Calculated properties

We ran r2SCAN+rVV10 on BiCu4O3 (P-1) and found that its formation energy per atom is -0.66 eV per atom.
We ran r²SCAN on tetragonal BaCo₂AsP (I4mm) and found that its shear modulus G is 47 GPa and its E is 118 GPa.
When ZnGeAs2 (F-43m) is calculated with r2SCAN+rVV10, the total magnetic moment per atom is 0.00 μ_B/atom.
We ran r²SCAN on monoclinic LaGa₃O₆ (P2₁/c) and found that its formation energy per atom is -2.52 eV per atom.
We ran r2SCAN+rVV10 on orthorhombic RuIr₂O₇ (P2₁2₁2) and found that its density is 9.49 g/cc, its decomposition energy ΔE_d (compound minus competing phases) is 21 meV per atom, its cohesive energy of the solid is 5.14 eV per atom and its Fermi-level density of states is 0.49 per eV per atom.
When rhombohedral MnFe₂TcO₆(10-17) surface (R3) is calculated with r2SCAN+U (remark: may be polar), the surface energy γ is 1.21 J/m2.
When hexagonal ZnO (P6₃/mmc) (start: r²SCAN) is calculated with G0W0 from r2SCAN, the G0W0-corrected r2SCAN minimum direct band gap is 2.41 eV. In the lab, ZnO (P63mc) shows a band gap of 3.2 eV (300 K).
We ran r²SCAN on orthorhombic NaV₃O₅ (Cmcm) and found that its V/N is 10.1 Å³/atom.
We ran r2SCAN+rVV10 on rhombohedral NiAlSb (R-3m) and found that its V/N is 17.6 Å³/atom.
When tetragonal W₅Be₄B₂ (I4/mmm) is calculated with r²SCAN, the density is 13.09 g/cc, the decomposition energy ΔE_d (compound minus competing phases) is 463 meV per atom, the cohesive energy of the solid is 6.03 eV per atom and the Fermi-level density of states is 0.42 per eV per atom.
When orthorhombic LiMnTe₂ (Pbcn) is calculated with r²SCAN, the largest local moment is 4.17 Bohr magnetons, the J_s is 0.50 T, the magnitude of the spin polarization at the Fermi level is 93 % and the FM stabilisation energy against the most favourable competing order is 78 meV per magnetic atom.
When ZnAl2SiN4 (Pc) is calculated with r²SCAN, the formation energy per atom is -1.29 eV per atom.
When rhombohedral W₂Re₁₀C₇(10-11) surface (R-3m) is calculated with r²SCAN, the surface energy γ is 3.70 J/m2.
When monoclinic La₂YCuO₅ (P2₁/m) is calculated with r²SCAN, the V/N is 16.3 Å³/atom.
When hexagonal KSnAs(11-20) surface (P6₃mc) is calculated with r2SCAN+rVV10, the surface energy γ is 0.62 J/m2.
When tetragonal LiLaO₂ (P4/mmm) is calculated with r²SCAN, the total magnetic moment per atom is 0.00 μ_B/atom.
We ran r2SCAN+U on triclinic Cr₄O₇ (P-1) and found that its density is 4.96 g/cc, its decomposition energy ΔE_d (compound minus competing phases) is 15 meV per atom and its Fermi-level density of states is 0.25 per eV per atom.
When NiAuTe (Cc) is calculated with r2SCAN+rVV10, the density is 11.43 g/cc, the decomposition energy ΔE_d (compound minus competing phases) is 43 meV per atom, the cohesive energy of the solid is 3.84 eV per atom and the Fermi-level density of states is 0.44 per eV per atom.
We ran r²SCAN on hexagonal perovskite Ba₅Ta₄O₁₅ and found that its bulk modulus K is 127 GPa.
When orthorhombic Zn₃WO₅ (Pmc2₁) is calculated with r²SCAN, the total magnetic moment per atom is 0.00 μ_B/atom.
When triclinic Ag₂HfTiO₅ (P1) is calculated with r²SCAN, the V/N is 13.5 Å³/atom.
When tetragonal WGa (P4/nmm) is calculated with r²SCAN, the total magnetic moment per atom is 0.00 μ_B/atom.
When monoclinic BePN₂ (P2₁/c) is calculated with r²SCAN, the density is 3.12 g/cc and the cohesive energy of the solid is 5.07 eV per atom.
We ran r²SCAN on trigonal W₂RuC (P-3m1) and found that its formation energy per atom is 0.05 eV per atom.
When orthorhombic La₄Mn₃AlSi₄B₁₂(0 1 0) surface (C222) is calculated with r²SCAN, the surface energy γ is 1.66 J/m2.
When tetragonal ReFeNi₂ (P4/mmm) is calculated with r²SCAN, the density is 12.68 g/cc, the cohesive energy of the solid is 5.22 eV per atom and the Fermi-level density of states is 1.109 per eV per atom.
When Li2PoS3 (C2/c) is calculated with r2SCANh, the ΔE_hydrolysis (to H₂S) is -0.12 eV per H₂O.
When monoclinic Mn₂VO₅ (C2/c) is calculated with r2SCAN+U, the largest local moment is 4.11 Bohr magnetons, the J_s is 0.00 T and the FM stabilisation energy against the most favourable competing order is -12.5 meV per magnetic atom.
When hexagonal Zn₆FeRhO₉ (P6₃/mmc) is calculated with r2SCAN+U, the largest local moment is 3.75 Bohr magnetons, the J_s is 0.00 T and the FM stabilisation energy against the most favourable competing order is -227 meV per magnetic atom.
When triclinic CuZnV₂O₆ (P-1) is calculated with r2SCAN+U, the density is 4.63 g/cc and the decomposition energy ΔE_d (compound minus competing phases) is 62 meV per atom.
We ran r2SCAN+rVV10 on monoclinic SrGa₂BiAs (Pm) and found that its formation energy per atom is -0.59 eV per atom.
We ran r²SCAN on cubic Mn₂Ge (Fm-3m) and found that its density is 5.70 g/cc, its decomposition energy ΔE_d (compound minus competing phases) is 37 meV per atom and its cohesive energy of the solid is 3.59 eV per atom.